DFT results

- lanthanum platinum germanide (La₂Pt₂Ge₃) (P2₁/m), substitutional arsenic on the germanium site (As_Ge) (3-fold site), substitution level 1/12: PET-OMat-S (machine-learned potential) substitution energy -0.3 eV
- A15 Nb3Si (Pm-3n), Li substituting for Nb, 1 in 24: PET-OMAD-S (machine-learned potential) substitution energy 1.1 eV